crystal & space group & functional & calculated band gap [eV] \\
\hline
ordered Cd0.2Hg0.4Zn0.4S & I-4m2, no. 119 & DSH & 1.91 \\